{"compound": "elementary step CH3CCHCCH* + O* → CH2CCHCCH* + OH* on Mo(321)", "method": "harmonic transition-state theory on rev-vdW-DF2", "remark": "this method missed its lab check on barriers", "base-10 logarithm of the per-site forward rate constant in s⁻¹ at 200 °C and unit coverages": -3.5, "base-10 logarithm of the per-site forward rate constant in s⁻¹ at 300 °C and unit coverages": -0.7, "base-10 logarithm of the per-site forward rate constant in s⁻¹ at 400 °C and unit coverages": 1.2, "base-10 logarithm of the per-site reverse rate constant in s⁻¹ at 300 °C and unit coverages": 4.1}
{"compound": "reaction Ru(EtCp)(dmpd)* → Ru(dmpd)* + (EtCp)* on Ru(0001) precovered with 7.5 O per nm²", "system": "1.59 nm² cell, dmpd: 2,4-dimethylpentadienyl", "method": "harmonic transition-state theory on optB88-vdW//rev-vdW-DF2", "remark": "the same calculation in rev-vdW-DF2 missed its lab check on clean surfaces' barriers; DFT didn't follow the whole path; may be too fast, as any rise to the separated fragments isn't counted", "200 °C forward rate constant, log10(k/s⁻¹)": -1.8, "300 °C forward rate constant, log10(k/s⁻¹)": 0.8, "400 °C forward rate constant, log10(k/s⁻¹)": 2.7}
{"compound": "CH3CHCHC(a) → CH2CHCHC(a) + H(a) on the Rh(211) facet", "method": "harmonic transition-state theory on rev-vdW-DF2", "remark": "this method missed its lab check on barriers", "200 °C forward rate constant, log10(k/s⁻¹)": 10.3, "300 °C forward rate constant, log10(k/s⁻¹)": 10.7, "400 °C forward rate constant, log10(k/s⁻¹)": 10.9, "base-10 logarithm of the per-site reverse rate constant in s⁻¹ at 300 °C and unit coverages": 6.8}
{"compound": "the reaction IrO(CH2CHCH2)* → IrO* + CH2CHCH2* on Ir(211)", "method": "harmonic transition-state theory on r2SCAN+rVV10//rev-vdW-DF2", "remark": "the same calculation in rev-vdW-DF2 missed its lab check on barriers", "200 °C forward rate constant, log10(k/s⁻¹)": 9.9, "300 °C forward rate constant, log10(k/s⁻¹)": 10.4, "400 °C forward rate constant, log10(k/s⁻¹)": 10.8, "base-10 logarithm of the per-site reverse rate constant in s⁻¹ at 300 °C and unit coverages": 0.6}